First-principles data

compound & space group & system & functional & remark & principal value of A(⁵⁵Mn) with the smallest absolute value [MHz] & ⁵⁵Mn principal HFCC A$_{ii}$ (intermediate in magnitude) [MHz] & largest-magnitude principal value of the ⁵⁵Mn hyperfine tensor [MHz] & core contribution to the isotropic hyperfine coupling A$_{iso}$(⁵⁵Mn) [MHz] \\
\hline
ordered Hf$_{0.5}$Zr$_{0.5}$O$_{2}$ & No. 7 & Mn substitutional on Hf (MnHf), polar orthorhombic phase, Hf and Zr in alternate (001) planes, charge +1, spin 2, about C1 symmetry, nucleus: Mn with 6 O at 1.87 to 1.99 Å, part of the defect and with the most spin & HSE & transition-metal guests' couplings missed their lab check; a state with opposed spins is lower; the ground state is unsure; the orbital term is left out, and may be large & -88.5 & -98.6 & -112 & -192 \\